First-principles data

r²SCAN+U gives the (010) surface of SmCrGeO5 (space group Pbam, orthorhombic) (remark: may be polar) a surface energy of 1.75 J/m².

r2SCAN predicts that the (101) surface of Cu2MgGeTe4 (space group I-42m, tetragonal) has a surface energy of 0.42 J/m².

r2SCAN predicts that the (130) surface of Fe4Co (space group I4/m, tetragonal) has a surface energy of 2.71 J/m².

r2SCAN predicts that the (10-3) surface of Mg4ZnSe5 (space group P21, monoclinic) has a surface energy of 0.47 J/m².

r2SCAN predicts that the (131) surface of K3Ca2TaO6 (space group C2/m, monoclinic) has a surface energy of 0.60 J/m².

r2SCAN predicts that the (100) surface of Y8RhPd8Bi7 (space group F-43m, cubic) has a surface energy of 0.99 J/m².

r2SCAN predicts that the (010) surface of Sr2TmTaO6 (space group P21/c, monoclinic) has a surface energy of 1.36 J/m².

r2SCAN gives the (331) surface of half-Heusler MgPtSb a surface energy of 0.99 J/m².

r2SCAN predicts that the (100) surface of Y3AgGa3 (space group C2/m, monoclinic) has a surface energy of 1.23 J/m².

r²SCAN+rVV10 gives the (211) surface of Rb2Pb2Te3 (space group I213, cubic) (remark: perhaps lowered by a distortion) a surface energy of 0.31 J/m².

r2SCAN predicts that the (210) surface of Mg2Ni4C (space group Fd-3m, cubic) (spin-unpolarized) (remark: perhaps lowered by a distortion) has a surface energy of 0.67 J/m².

r²SCAN+U gives the (0001) surface of NiSnO3 (space group R-3, rhombohedral) a surface energy of 1.00 J/m².

r2SCAN gives the (103) surface of AcPd2Al5 (space group Immm, orthorhombic) a surface energy of 1.20 J/m².

r²SCAN+rVV10 gives the (221) surface of SnGe7 (space group P-43m, cubic) a surface energy of 1.25 J/m².

r2SCAN predicts that the (01-1) surface of Na7Sr8Mn8TlH48 (space group Imm2, orthorhombic) (remark: may be polar) has a surface energy of 0.39 J/m².

r2SCAN predicts that the (112) surface of VMn2B4 (space group Immm, orthorhombic) has a surface energy of 2.55 J/m².

r2SCAN predicts that the (001) surface of LaY17Bi6O36 (space group P1, triclinic) (remark: may be polar) has a surface energy of 1.07 J/m².

r2SCAN gives the (001) surface of YRh2Ge2 (space group I4/mmm) a surface energy of 1.29 J/m².

r²SCAN+rVV10 predicts that the (10-3) surface of CuTeSeCl (space group P21/c) has a surface energy of 0.31 J/m².

r2SCAN gives the (10-14) surface of Gd15LuCu16O48 (space group R3) a surface energy of 1.19 J/m².

r²SCAN+rVV10 gives the (0001) surface of Sn2As2Se5 (space group P-3m1) a surface energy of 0.17 J/m².

r2SCAN predicts that the (0001) surface of Hf2Mn3Ge (space group P63/mmc, hexagonal) has a surface energy of 2.39 J/m².

r2SCAN gives the (211) surface of Y2HgTl (space group Fm-3m, cubic) a surface energy of 1.00 J/m².

r2SCAN gives the (011) surface of HfTi7O16 (space group P1, triclinic) a surface energy of 1.11 J/m².